Calculated properties

Within PBE0-D3(BJ)//ωB97X-D3(BJ), the gas-phase dissociative electron attachment e⁻ + MnCp(CO)(NH3) → MnCp(NH3)⁻ (as loosely held pieces) + CO (remark: not checked against measurements; a ground state's spin is unsure) is found to have a thermodynamic threshold energy at 0 K of 0.50 eV.
the gas-phase dissociative ionization e⁻ + Pt(O2CH)2 → Pt(O2CH)⁺ + O2CH + 2 e⁻ was studied in CCSD(T)//ωB97X-D3(BJ) (remark: not checked against measurements), where its thermodynamic threshold energy at 0 K equals 13.38 eV.
Within PBE0-D3(BJ)//ωB97X-D3(BJ), the gas-phase dissociative ionization e⁻ + Nb(NMe2)5 → Nb(NMe2)4 + NMe2⁺ (rearranged) + 2 e⁻ (remark: not checked against measurements) is found to have a thermodynamic threshold energy at 0 K of 7.87 eV.
Within r2SCAN-D4//ωB97X-D3(BJ), the gas-phase dissociative electron attachment e⁻ + NbCl5(NMe3) → NbCl4(NMe3) + Cl⁻ (remark: not checked against measurements) is found to have a thermodynamic threshold energy at 0 K of -0.59 eV.
Within r2SCAN-D4//ωB97X-D3(BJ), the gas-phase DEA channel Cr(CO)5(PH3) + e⁻ → Cr(CO)5⁻ + PH3 (remark: not checked against measurements; the double hybrid and the other functionals disagree) is found to have a thermodynamic threshold energy at 0 K of -0.88 eV.
the gas-phase dissociative ionization e⁻ + NbCl5(NCMe) → NbCl5 + MeCN⁺ + 2 e⁻ (NCMe: acetonitrile) was studied in PBE0-D3(BJ)//ωB97X-D3(BJ) (remark: not checked against measurements), where its thermodynamic threshold energy at 0 K equals 12.53 eV.
Within r2SCAN-D4//ωB97X-D3(BJ), the gas-phase dissociative electron attachment e⁻ + ZrH(vinyl)3 → ZrH(vinyl)2⁻ (rearranged) + C2H3 (remark: not checked against measurements; a ground state's spin is unsure) is found to have a thermodynamic threshold energy at 0 K of 2.65 eV.
the gas-phase dissociative ionization e⁻ + SiF2(NHtBu) → SiF2 + NHtBu⁺ (rearranged) + 2 e⁻ was studied in CCSD(T)//ωB97X-D3(BJ) (remark: not checked against measurements), where its thermodynamic threshold energy at 0 K equals 7.36 eV.
Within B2GP-PLYP-D3(BJ)//ωB97X-D3(BJ), the gas-phase dissociative ionization e⁻ + SbH2(OSiMe3) → SbH(OSiMe3)⁺ + H + 2 e⁻ (remark: not checked against measurements) is found to have a thermodynamic threshold energy at 0 K of 10.08 eV.
Within ωB97M-V//ωB97X-D3(BJ), the gas-phase dissociative electron attachment e⁻ + Ti(C5Me5)H3 → TiH3⁻ + C5Me5 (remark: not checked against measurements) is found to have a thermodynamic threshold energy at 0 K of 2.59 eV.
the gas-phase dissociative ionization e⁻ + As(NEt2)2(OH) → As(NEt2)2⁺ + OH + 2 e⁻ was studied in ωB97M-V//ωB97X-D3(BJ) (remark: not checked against measurements), where its thermodynamic threshold energy at 0 K equals 9.30 eV.
Within r2SCAN-D4//ωB97X-D3(BJ), the gas-phase dissociative ionization e⁻ + Hf(OMe)4(OMe2) → Hf(OMe)4⁺ + Me2O + 2 e⁻ (remark: not checked against measurements) is found to have a thermodynamic threshold energy at 0 K of 9.22 eV.
Within r2SCAN-D4//ωB97X-D3(BJ), the gas-phase dissociative electron attachment e⁻ + Si(OMe)3(dmp) → Si(OMe)2(dmp)⁻ (rearranged) + OCH3 (dmp: 3-dimethylaminopropyl) (remark: not checked against measurements) is found to have a thermodynamic threshold energy at 0 K of 3.84 eV.
the gas-phase dissociative electron attachment e⁻ + SiPhF2 → SiF2 + Ph⁻ was studied in CCSD(T)//ωB97X-D3(BJ) (remark: not checked against measurements), where its thermodynamic threshold energy at 0 K equals 1.06 eV.
Within PBE0-D3(BJ)//ωB97X-D3(BJ), the gas-phase dissociative electron attachment e⁻ + Pt(OH)(hfac) → Pt(hfac) + OH⁻ (hfac: hexafluoroacetylacetonato) (remark: not checked against measurements) is found to have a thermodynamic threshold energy at 0 K of 1.85 eV.
Within r2SCAN-D4//ωB97X-D3(BJ), the gas-phase dissociative ionization e⁻ + CoCl2(thf) → CoCl(thf)⁺ + Cl + 2 e⁻ (thf: tetrahydrofuran) (remark: not checked against measurements) is found to have a thermodynamic threshold energy at 0 K of 10.78 eV.